Calculated properties

[optB88-vdW//rev-vdW-DF2] RuH2 surface species on a RuAl(100) slab with aluminum termination (remark: the same calculation in rev-vdW-DF2 missed its lab check): formation energy from bulk Ru and gaseous H2 = -0.04 eV
[RPBE//rev-vdW-DF2] CH2 adsorbed on Co/Si-terminated CoSi(100) precovered with 15.4 Si per nm², 1.17 nm² cell (remark: the same calculation in rev-vdW-DF2 missed its lab check on clean surfaces): E_f (vs. CH4(g), H2(g)) = 0.42 eV, ΔΔE_ads vs. clean surface (positive = weaker binding) = -0.79 eV